DFT results

monoclinic SrReO3 in C2/m, Re-site Nb, 1/6 substitution; HSE06; ΔE_sub: -2.41 eV
tetragonal Ba2Bi in I4/mmm, Bi-site Pb, 1/10 substitution; BEEF-vdW (remark: doubtful: it includes the strain energy of another functional's geometry); ΔE_sub: 0.94 eV
monoclinic Ge7SSe2Te4 in Cm, Te-site Bi (site 2 of 4), 1/12 substitution; PBEsol (remark: doubtful: it relaxed to a cell whose proportions differ from the given one's by over 8%); ΔE_sub: 1.12 eV
tetragonal Hf2MnB2 in P4/mbm, Mn-site Mo, 1/6 substitution; r2SCAN; ΔE_sub: 0.07 eV
orthorhombic Ba2MgAg3Sn4 in C222, Sn-site Bi (site 1 of 3), 1/12 substitution; MACE-MPA-0 (machine-learned potential); ΔE_sub: -0.05 eV
tetragonal Cr2NiB2 in P4/mbm, B-site N, 1/16 substitution; r2SCAN (remark: doubtful); ΔE_sub: 2.09 eV
Zr5Ge3 in P63/mcm, Hf substituting for Zr (15-fold site), 1 in 20; HSE06; ΔE_sub: 0.25 eV
CdI2-type NiO2, O-site Se, 1/18 substitution; r2SCAN+D3(BJ); ΔE_sub: 1.45 eV
rhombohedral Hf2CSn in R-3m, Hf-site Zr, 1/14 substitution; HSE06; ΔE_sub: -0.17 eV
rhombohedral InGaN2 in R3m, N-site C (next to 1 Ga and 3 In), 1/14 substitution; MACE-MPA-0 (machine-learned potential); ΔE_sub: 2.13 eV
triclinic BiCrS3 in P-1, Bi-site Sn, 1/6 substitution; rVV10; ΔE_sub: -0.31 eV
B2 NiMn, Mn-site Cd, 1/16 substitution; PET-OMat-S (machine-learned potential); ΔE_sub: 0.53 eV
tetragonal Pd2AuCu3 in P4/mmm, Pd-site Pt, 1/8 substitution; HSE06; ΔE_sub: 0.07 eV
tetragonal FeIr7 in I4/mmm, Fe-site Co, 1/4 substitution; SevenNet-l3i5 (machine-learned potential); ΔE_sub: 0.09 eV
Ga5NPAs3 in Imm2, C substituting for N, 1 in 5; r2SCAN+D3(BJ); ΔE_sub: 2.05 eV
tetragonal BeCdGe2P4 in I-4, Cd-site Ag, 1/5 substitution; MACE-MPA-0 (machine-learned potential); ΔE_sub: 0.29 eV